{"formula": "half-Heusler yttrium platinum antimonide", "case": "(001)-plane biaxial strain: +1%", "xc": "DFT (PBEsol)", "energy relative to the unstrained cell [meV/atom]": 2.718, "mean in-plane stress, positive in tension [GPa]": 1.856}
{"formula": "HgZnS2", "sg": "P3m1", "case": "+2% biaxial strain in the (11-20) plane", "xc": "Stillinger-Weber (force field)", "energy relative to the unstrained cell [meV/atom]": 6.478, "mean in-plane stress, positive in tension [GPa]": 2.202}
{"formula": "monoclinic GeSi₂N₄", "sg": "Cc", "case": "-1.6% strain applied along the [010] axis", "xc": "DFT (PBE)", "energy relative to the unstrained cell [meV/atom]": 2.910, "uniaxial stress, positive in tension [GPa]": -5.467}
{"formula": "rhombohedral CdZn₄S₄Te", "sg": "R3m", "case": "(0001)-plane biaxial strain: -1%", "xc": "Stillinger-Weber (force field)", "energy relative to the unstrained cell [meV/atom]": 2.775, "mean in-plane stress, positive in tension [GPa]": -1.995}
{"formula": "hexagonal Na3Sb", "sg": "P63/mmc", "case": "-1.2% biaxial strain in the (11-20) plane", "xc": "SevenNet-l3i5 (machine-learned potential)", "energy relative to the unstrained cell [meV/atom]": 1.020, "mean in-plane stress, positive in tension [GPa]": -0.468}
{"formula": "arsenopyrite (iron arsenic sulfide)", "case": "(100)-plane biaxial strain: +1%", "xc": "DFT (PBEsol)", "energy relative to the unstrained cell [meV/atom]": 3.500, "mean in-plane stress, positive in tension [GPa]": 4.146}
{"formula": "Al2PAs", "sg": "Pm", "case": "+1.6% uniaxial strain along [010]", "xc": "GFN1-xTB (tight binding)", "energy relative to the unstrained cell [meV/atom]": 1.480, "uniaxial stress, positive in tension [GPa]": 1.361}
{"formula": "trigonal TiSnS₄", "sg": "P3m1", "case": "(0001) in-plane biaxial strain of +2%, no out-of-plane cell relaxation", "xc": "PBE+D3(BJ)", "energy relative to the unstrained cell [meV/atom]": 7.829, "mean in-plane stress, positive in tension [GPa]": 3.080}
{"formula": "GaBiO4", "sg": "P3121", "case": "-1.5% biaxial strain in the (0001) plane", "xc": "SevenNet-l3i5+D3(BJ) (machine-learned potential)", "energy relative to the unstrained cell [meV/atom]": 0.650, "mean in-plane stress, positive in tension [GPa]": -0.469}
{"formula": "cubic zinc telluride", "case": "(001) in-plane biaxial strain of +3%, no out-of-plane cell relaxation", "xc": "bond-order (force field)", "energy relative to the unstrained cell [meV/atom]": 16.91, "mean in-plane stress, positive in tension [GPa]": 2.971}
{"formula": "rhombohedral ScYO₃", "sg": "R3c", "case": "-0.75% strain applied along the [0001] axis", "xc": "PET-MAD-S 1.6 (machine-learned potential)", "energy relative to the unstrained cell [meV/atom]": 0.343, "uniaxial stress, positive in tension [GPa]": -1.167}
{"formula": "orthorhombic Bi₄O₄TeSe", "sg": "Cmmm", "case": "+2% strain applied along the [010] axis", "xc": "DFT (r2SCAN)", "energy relative to the unstrained cell [meV/atom]": 2.069, "uniaxial stress, positive in tension [GPa]": 1.880}
{"formula": "hexagonal ordered W₀.₅Mo₀.₅Se₂", "sg": "P6̄m2", "case": "(0001)-plane biaxial strain: +1.5%", "xc": "PBE+D3(BJ)", "energy relative to the unstrained cell [meV/atom]": 5.770, "mean in-plane stress, positive in tension [GPa]": 3.234}
{"formula": "monoclinic ordered Sn₀.₅Ge₀.₂₅Si₀.₂₅", "sg": "Pm", "case": "-3% strain applied along the [001] axis", "xc": "DFT-LDA", "energy relative to the unstrained cell [meV/atom]": 8.289, "uniaxial stress, positive in tension [GPa]": -3.238}
{"formula": "MgZnO2", "sg": "Cm", "case": "-3% uniaxial strain along [100]", "xc": "DFT (PBEsol)", "energy relative to the unstrained cell [meV/atom]": 3.869, "uniaxial stress, positive in tension [GPa]": -3.237}
{"formula": "HfNbN2", "sg": "P4/mmm", "case": "-1% uniaxial strain along [100]", "xc": "PET-OMat-S (machine-learned potential)", "energy relative to the unstrained cell [meV/atom]": 0.795, "uniaxial stress, positive in tension [GPa]": -2.346}
{"formula": "trigonal GaAl₅N₆", "sg": "P31m", "case": "(112̄0)-plane biaxial strain: -1%", "xc": "DFT (PBE)", "energy relative to the unstrained cell [meV/atom]": 2.763, "mean in-plane stress, positive in tension [GPa]": -4.003}
{"formula": "AlPO4", "sg": "P63mc", "case": "+2.4% biaxial strain in the (0001) plane, other dimensions held", "xc": "PBE+D4", "energy relative to the unstrained cell [meV/atom]": 16.69, "mean in-plane stress, positive in tension [GPa]": 5.943}
{"formula": "monoclinic SnGeBi₂Te₅", "sg": "Cm", "case": "+2.4% strain applied along the [100] axis", "xc": "PET-MAD-S 1.6 (machine-learned potential)", "energy relative to the unstrained cell [meV/atom]": 2.758, "uniaxial stress, positive in tension [GPa]": 1.084}
{"formula": "orthorhombic Fe₂CoPt", "sg": "Pmm2", "case": "(001) in-plane biaxial strain of +1.6%, no out-of-plane cell relaxation", "xc": "MACE-MPA-0 (machine-learned potential)", "remark": "doubtful: it relaxed to a cell whose proportions differ from the given one's by over 8%", "energy relative to the unstrained cell [meV/atom]": 7.894, "mean in-plane stress, positive in tension [GPa]": 5.952}
{"formula": "orthorhombic MgZnGeO₄", "sg": "Imma", "case": "+1% strain applied along the [100] axis", "xc": "rigid-ion Morse (force field)", "energy relative to the unstrained cell [meV/atom]": 0.851, "uniaxial stress, positive in tension [GPa]": 2.620}
{"formula": "orthorhombic CoAuSi₂", "sg": "Pmn2₁", "case": "uniaxial strain ∥ [100]: -3.6%, transverse dimensions constant", "xc": "DFT (PBE)", "remark": "doubtful", "energy relative to the unstrained cell [meV/atom]": 12.31}
{"formula": "tetragonal K₂TaNbO₆", "sg": "P4/mmm", "case": "(001)-plane biaxial strain: +1%", "xc": "PET-OMat-S (machine-learned potential)", "energy relative to the unstrained cell [meV/atom]": 3.418, "mean in-plane stress, positive in tension [GPa]": 4.065}
{"formula": "tausonite (STO)", "case": "-2% strain applied along the [110] axis", "xc": "PET-MAD-S 1.6 (machine-learned potential)", "energy relative to the unstrained cell [meV/atom]": 4.322, "uniaxial stress, positive in tension [GPa]": -5.861}